NiTaF₆ (I4/mmm, tetragonal) was studied in MACE-MPA-0 (machine-learned potential), where its volume equals 15.8 Å³/atom.